Simulation summary

When the reaction Hf(NH2)Cp2* → HfCp2(NH)* + H* on Hf/N-terminated HfN(100) is calculated with r²SCAN+rVV10//rev-vdW-DF2 (remark: the same calculation in rev-vdW-DF2 missed its lab check), the activation barrier from the adsorbed reactant is 1.12 eV. We ran HSE06-D3//r²SCAN+rVV10 on trimethylgallium adsorbed on clean GaSb(110) (molecular adsorption, coverage 0.63 nm⁻²) (remark: the same calculation in r2SCAN+rVV10 missed its lab check; at best metastable, as a reacted form is lower in r2SCAN+rVV10) and found that its adsorption energy (negative if bound) is -1.06 eV. When a pair made of a Si-on-As substitution and a Ga antisite on the As site (Si$_\text{As}$–Ga$_\text{As}$) in zinc-blende gallium arsenide (charge +1, spin 1, about Cs symmetry, nucleus: As with 4 Ga at 2.45 to 2.48 Å, 3.88 Å from the atom with the most spin, mean of 2 alike) is calculated with DD-PBE0 on HSE06 geometries (remark: the ground state is unsure), the quadrupole coupling eQVzz/h of ⁷⁵As is 25.6 MHz and the net spin on the atom (in its Voronoi cell) is 0.038 electrons. We ran a mean-field microkinetic model on r²SCAN+rVV10//rev-vdW-DF2 (worse than guessing on published processes) on thermal ALD of NiSi on Ni/Si-terminated NiSi(010) (axes b < a < c) from NiCl2, then SiH3CH3 (doses: 10 Pa for 2 s then 100 Pa for 10 s, with 5 s purges) (remark: this model missed its lab check; growth may be false or begin too cold, as the functionals may put it too far downhill; growth from the precursor alone may be false; some by-products' volatility is assumed; saturation is unsure, as dense layers rebuild the surface; self-limited growth, off the film's composition, with solid C favoured; the amount may depend on the film's assumed reach) and found that its net Ni growth per cycle (300 °C) is 9.5 atoms/nm² and its net Si growth per cycle (300 °C) is 5.3 atoms/nm². When an O atom (bonded to 1 Al at 1.86 Å and 2 Zr at 2.09 to 2.14 Å; 2.3 Å from the defect's centre; 0.1 Å into the amorphous ZrO2 from the interface) at an O vacancy (charge +2; 1.8 Å into the amorphous ZrO2 from the interface) in a stack of amorphous Al$_{2}$O$_{3}$ capped with amorphous ZrO$_{2}$ is calculated with r²SCAN ΔSCF on HSE06 geometries (remark: atoms' shifts narrowly missed their lab check; one small model of the interface; includes a wider rearrangement of the stack), the core-level O 1s binding-energy shift (relative to the mean line inside the amorphous ZrO2 without the defect) is 0.98 eV. We ran rev-vdW-DF2 on r²SCAN+rVV10 geometries on the reaction Si-O + H2 → Si-H + H-O of one molecule with one Si-O bond in La$_{2}$Si$_{2}$O$_{7}$ (amorphous) (reaction at the bond whose TS lies lowest of those examined) (remark: barely checked against measurements; a learned potential made the glass; probably about 0.2 eV too low, to judge by coupled cluster on molecules; the search is unsure in glasses with a metal; the attacked bond doesn't fully break) and found that its activation barrier (from the molecule's lowest state beside the bond) is 1.33 eV. When the band of the skeletal bend at CH bonded to two C and Si (mixed with the Si-C stretch of CH bonded to two C and Si; bend of CH bonded to two C; the lower in wavenumber of 2 such; one mode per cell) at the reacting site after the step Si-H* + CoCp2 → Si-C5H5* + CoH(C5H5) on Si(100)-(2×1):H with one H bonded to each Si of every dimer (simulation cell of 1.2 nm²) is calculated with r²SCAN+rVV10 (remark: the product may have lower forms), the share of the named motion in the band is 35 %. When a Hf atom (bonded to 6 O at 1.98 to 2.36 Å; 3.7 Å into the amorphous HfO2 from the SiO2/HfO2 interface nearest the channel's lower face) in a stack of HfO$_{2}$/SiO$_{2}$ on strained Si$_{0.5}$Ge$_{0.5}$(001) lattice-matched in plane to Si is calculated with PBEsol ΔSCF on HSE06 geometries (remark: atoms' shifts narrowly missed their lab check; one small model of the interface; the alloy is an ordered stand-in; a final state kept from drawing electrons into an empty level; the frozen core made Hf's shifts 21% too large in test molecules), the core-level Hf 4f binding-energy shift (relative to the mean line inside the amorphous HfO2) is -0.23 eV, the initial-state part of the Hf 4f shift (relative to the mean line inside the amorphous HfO2) is -0.24 eV and the final-state (screening) part of the Hf 4f shift (relative to the mean line inside the amorphous HfO2) is 0.01 eV. When the gas-phase ligand exchange TiHF3 + SiH4 → TiH2F2 + SiH3F is calculated with ωB97M-V//ωB97X-D3(BJ) (remark: not checked against measurements; the saddle lies below the separated products), the activation enthalpy at 298 K (from separated reactants, singlet path) is 86.6 kJ/mol. We ran DFT (PBEsol) on the band of the Ge-O stretch of O bonded to Ge and Hf (mixed with the Hf-O stretch of O bonded to Ge and Hf; the lower in wavenumber of 2 such; one mode per cell) at the reacting site after the step O-H* + Hf(NMe2)4 → O-Hf(NMe2)3* + HNMe2 on Ge(100)-(2×1), with one OH and one H on each dimer, and every OH on the same side of the row (1.3 nm² cell) (remark: not checked against measurements; another conformer than in r2SCAN+rVV10; the product may have lower forms; rough, from few k-points) and found that its infrared intensity (per cell, summed over both in-plane directions) is 33 km/mol. We ran rev-vdW-DF2 on atomic O adsorbed on Al/Rh-terminated RhAl(110) precovered with 5.9 O per nm² (1.01 nm² cell) and found that its shortest bond from adsorbate O to surface Al is 1.79 Å and its shortest bond from adsorbate O to surface Rh is 2.27 Å. When polar orthorhombic (Pca21) Hf$_{0.75}$Zr$_{0.25}$O$_{2}$ with Al on 6.25% of the cation sites and compensating vacancies on 1.56% of the O sites (zero external stress, one Hf$_{23}$Zr$_{7}$Al$_{2}$O$_{63}$ SQS supercell, one domain, index 1 for the long axis and 3 for the polar axis, pointing along P relative to fluorite) is calculated with DFT (LDA) (remark: not checked against measurements), the piezoelectric constant d33 is -2.2 pm/V, the piezoelectric constant d31 is -2.3 pm/V, the piezoelectric constant d32 is -2.6 pm/V, the piezoelectric constant d15 is -4.4 pm/V, the piezoelectric constant d24 is 13.0 pm/V and the piezoelectric constant d33,f of a clamped film (along c) is -3.79 pm/V. When a gain peak (mostly the C-H stretch of CH bonded to two C and Hf; the higher in wavenumber of 2 such) in the infrared difference spectrum (after less before, reacting groups only, field normal to the surface, 20 cm-1 line width) of the step O-H* + HfCp2Cl2 → O-Hf(C5H5)2Cl* + HCl on hydroxylated m-HfO$_{2}$($\bar{1}$11) with 2.3 terminal and 2.3 bridging OH groups per nm² (simulation cell of 1.3 nm²) is calculated with r²SCAN+rVV10 (remark: such values missed their lab check in r2SCAN+rVV10; other bonds also changed, which the equation doesn't show; the product may have lower forms), the harmonic wavenumber is 3232 cm-1. When an O atom (bonded to 2 In and 2 Zn; 3.69 Å from the defect) at an O vacancy holding one H (charge -1; as H on metal; the missing O was bonded to 3 In and 1 Ga; nearest metals In at 2.2 Å, In at 2.6 Å, Ga at 2.7 Å, In at 2.8 Å and In at 3.3 Å) in amorphous indium gallium zinc oxide with an atomic ratio of In:Ga:Zn = 5:1:6 is calculated with LAK on r²SCAN geometries (remark: such values missed their lab check; a learned potential made the glass; it may ionize in a larger cell; metals trap two of the electrons, and in HSE06 such forms are almost never as stable as charge +1), the quadrupole coupling C_Q of ¹⁷O is 1.54 MHz. When polar orthorhombic (Pca21) Hf0.25Zr0.75O2 with Ga on 6.25% of the cation sites and compensating vacancies on 1.56% of the O sites (stress-free, one quasi-random Zr23Hf7Ga2O63 cell) is calculated with r²SCAN+rVV10, the mean Bader charge of Ga is 2.01 e, the mean Bader charge of Zr is 2.69 e, the mean Bader charge of Hf is 2.73 e and the mean Bader charge of O is -1.35 e. We ran rev-vdW-DF2 on the PtSSe-on-ZrS$_{2}$ bilayer, AbC BcA stacked, with the PtSSe layer ordered S-Pt-Se upward (registry given bottom first, anions in caps, strained to a shared lattice constant a) (remark: not checked against measurements) and found that its electrostatic potential step (vacuum above minus below) is 701.4 mV, its interlayer shear mode of rigid layers is 13.6 cm-1 and its interlayer breathing mode of rigid layers is 33.8 cm-1. We ran RPBE//rev-vdW-DF2 on H adatom on Rh(211) already carrying 5.6 Cl atoms/nm² (A = 1.07 nm²) (remark: the same calculation in rev-vdW-DF2 missed its lab check on clean surfaces) and found that its formation energy (against H2(g)) is -0.23 eV and its change in adsorption energy from the clean surface (positive if weaker) is 0.20 eV. When Si on Hf's site next to Si on Hf's site in HfZrO4 (Pc) (polar orthorhombic phase, Hf and Zr in alternate (001) planes, charge +1, spin 1/2, about C1 symmetry) is calculated with DD-PBE0 on HSE06 geometries (remark: a lower, rearranged state exists), the net spin on all the Hf atoms is 0.00 electrons, the net spin on all the O atoms is 1.03 electrons, the net spin on all the Si atoms is -0.02 electrons and the net spin on all the Zr atoms is -0.01 electrons. We ran r²SCAN-D4//ωB97X-D3(BJ) on the gas-phase reaction NiCl$_{2}$ + HI → NiClI + HCl (remark: the same calculation in ωB97M-V missed its lab check on activation energies; the saddle lies below the separated products) and found that its activation enthalpy at 298 K (from separated reactants, triplet path) is -41.3 kJ/mol. When a pair made of H at an interstitial site and a Mg-on-B substitution (H$_\text{i}$–Mg$_\text{B}$) in c-boron nitride (ground-state structure at each charge state q) is calculated with DFT (r2SCAN) (remark: not checked against measurements), the lowest principal value of the elastic dipole (positive if it expands the crystal) (charge 0) is 26.2 eV, the middle principal value of the elastic dipole (positive if it expands the crystal) (charge 0) is 32.2 eV and the highest principal value of the elastic dipole (positive if it expands the crystal) (charge 0) is 32.2 eV. We ran r²SCAN molecular dynamics on one impact of a neutral 25 eV O atom on rearranged amorphous Si$_{3}$N$_{4}$ with NH$_{2}$ and NH groups (incidence along the surface normal, lateral distance 1.12 Å to the N atom 4.2 Å below the top and 0.41 Å to the Si atom 5.2 Å below the top, slab temperature 0 K) (remark: one trajectory, not a mean; a learned potential made the glass) and found that its greatest depth of the O (below the host's highest atom, negative above it) is 4.83 Å, its closest approach of the projectile to any H atom is 1.50 Å, its closest approach of the projectile to any N atom is 1.20 Å, its closest approach of the projectile to any Si atom is 1.15 Å, its greatest recoil energy of any of the slab's Si atoms is 12.55 eV and its greatest recoil energy of any of the slab's N atoms is 2.53 eV. When Zr diffusing by the vacancy mechanism in WSi$_{2}$ (tungsten disilicide) (I4/mmm) (W-site substitutional–vacancy pair, vacancy also on the W site) is calculated with DFT (r2SCAN), the Bader charge of Zr (in the lowest state) is 1.18 e, the magnetic moment of Zr (in the lowest state) is 0 μB, the relaxation volume (in the lowest state) is 4.8 Å³, the shortest Zr-Si distance (in the lowest state) is 2.64 Å and the shortest Zr-W distance (in the lowest state) is 3.22 Å. When an adlayer of chd on Al/Ru-terminated RuAl(110) (1.01 nm² cell, chd: 1,3-cyclohexadiene) is calculated with r²SCAN+rVV10//rev-vdW-DF2 (remark: not checked against measurements; the slab's lower magnetic state isn't used), the mean adsorption energy per adsorbate (negative if bound) (1.0 per nm²) is -2.31 eV, the mean adsorption energy per adsorbate (negative if bound) (2.0 per nm²) is -2.39 eV, the mean adsorption energy per adsorbate (negative if bound) (3.0 per nm²) is -2.02 eV and the mean adsorption energy per adsorbate (negative if bound) (3.9 per nm²) is -1.57 eV. We ran r²SCAN-D4/SMD//B3LYP-D4 on the Si-Ge bond-breaking step in wet etching of SiGe (modeled by the SiF$_{3}$-Ge(GeH$_{3}$)$_{3}$ cluster) by liquid water (associative pathway in pure water, 3 extra explicit H2O) (remark: this method missed its lab check; ωB97M-V's barriers for Ge and SiGe are far above those from measured etch rates) and found that its Gibbs energy barrier at 25 °C (largest rise from the reactants or any minimum reached first) is 64.7 kJ/mol and its log10 of the Eyring rate per bond in s⁻¹ (25 °C, in pure water) is 1.5.